Computed values

Boltzmann equation in the hybrid HSE06, with O's mass set to 8 gives cubic barium tin oxide (temperature: 300, mass of: O, mass: 8.0) a mean lattice thermal conductivity at 300 K by the Boltzmann equation in HSE06, with one element's mass changed of 10.24 W/(m K), a lattice thermal conductivity in its best direction at 300 K by the Boltzmann equation in HSE06, with one element's mass changed of 10.24 W/(m K), a lattice thermal conductivity in its worst direction at 300 K by the Boltzmann equation in HSE06, with one element's mass changed of 10.24 W/(m K), a ratio of the best direction's lattice thermal conductivity to the worst's at 300 K by the Boltzmann equation in HSE06, with one element's mass changed of 1.00, a mean lattice thermal conductivity with one isotope of each element at 300 K by the Boltzmann equation in HSE06, with one element's mass changed of 10.47 W/(m K) and a mean width of the phonons, as a share of their frequency, at 300 K by the Boltzmann equation in HSE06, with one element's mass changed of 2.38 %.